| compound | space group | case | functional | remark | result |
|---|---|---|---|---|---|
| crystalline InGaZnO4 (R3m) at a substitutional Tl doping level of 3.1×10²¹/cm³ (Zn-site fraction 25%) | - | crystalline, separate Ga and Zn layers, periodic dopants (q = 0), undoped r2SCAN cell, w/o SOC | HSE06 on r²SCAN geometries | not checked against measurements; its carriers are neither clearly free nor bound | shift of the valence band maximum on doping, referenced to the host atomic cores -0.188 eV; VBM spectral weight 81 %; projection of the VBM state onto Tl 2.9 % |
| hexagonal Ti2AlC | P63/mmc | Cr interstitial migration | r²SCAN | - | m_Cr, lowest-energy state 3.15 μ_B; relaxation volume in the lowest-energy state 11.3 Å^3; shortest Cr-Al distance in the lowest-energy state 2.38 angstrom; shortest Cr-Ti distance in the lowest-energy state 2.61 angstrom |
| reaction Ni(CH2CHCH2)(Cp)* → Ni(Cp)* + CH2CHCH2* on Ni-terminated δ-Ni2Si(100) (axes b < a < c) precovered with 5.7 CH3 per nm² | - | slab area 1.05 × 10⁻¹⁴ cm² per cell | harmonic transition-state theory on rev-vdW-DF2 | this method missed its lab check on clean surfaces' barriers; the layer rearranges into a higher form than its reference, and a lower one may exist; may be too fast, as any rise to the separated fragments isn't counted | log10 of the rate constant of the forward reaction in s⁻¹ at 200 °C -1.3; log10 of the rate constant of the forward reaction in s⁻¹ at 300 °C 1.1; log10 of the rate constant of the forward reaction in s⁻¹ at 400 °C 2.8; log10 of the probability of reaction per impinging gas molecule at 300 °C, provided the layer does not block it -11.2 |
| GaN | - | V_Ga–Sc_Ga complex, charge -3, atom: N with 2 Ga at 1.84 Å and 1 Sc at 1.93 Å, 1.9 Å from the defect | r²SCAN | - | ground-state q_Bader(N) -1.62 e; N Bader charge variation ΔQ with respect to the perfect lattice -0.01 e |
| the gas-phase dissociative ionization e⁻ + TiCl4(CO) → TiCl3(CO)⁺ + Cl + 2 e⁻ | - | - | CCSD(T)//ωB97X-D3(BJ) | not checked against measurements; some of this molecule's thresholds have a large triples correction | thermochemical threshold at 0 K 11.37 eV |
| tetragonal WSi2 | I4/mmm | vacancy-mediated Ir diffusion, Ir on an Si site next to an Si vacancy, the lowest-energy complex having Ir shifted to W's site, μ limits set by elemental references or spontaneous vacancies, other phases excluded | PBEsol on r²SCAN geometries | the same calculation in r2SCAN missed its lab check; may not be converged with the cell's size; an upper bound; sensitive to the numerical settings; diffusion in real samples may be far faster | Ea for diffusion, equilibrium cv, W-rich 1.97 eV; Ea for diffusion, equilibrium cv, Si-rich 2.64 eV |
| m-ZrO2 | - | Al_Zr–Al_Zr complex, minimum-energy configuration at every charge state | DD-r²SCAN | not checked against measurements | P_min (q = 0), lowest principal value of the elastic dipole tensor Pij (P > 0 for expansion) -30.7 eV; P2 (q = 0), elastic dipole tensor eigenvalue with P1 ≤ P2 ≤ P3 (positive for expansion) -14.1 eV; largest principal value of the elastic dipole tensor in charge state 0 (positive for lattice expansion) -1.7 eV |
| α-cristobalite SiO2(101) surface with 4.9 single silanol groups per nm² | - | N atom (in ClH2NOV; bonded to 2 H and V; donating an H bond to O) of the adsorbed product of the step O-VOCl2* + NH3 → O-VOCl(NH2)* + HCl (earlier: VOCl3 binds at O-H and loses Cl as HCl), surface concentration Γ = 0.61 nm⁻² | r²SCAN on r²SCAN+rVV10 geometries | the product may have lower forms | ground-state partial charge on N from Bader analysis -1.27 e; q_Bader(N) with the core hole (hole charge included) -1.25 e; change in adsorbate Bader electron population from the ground state to the core-hole state (overestimates electron transfer) 0.21 |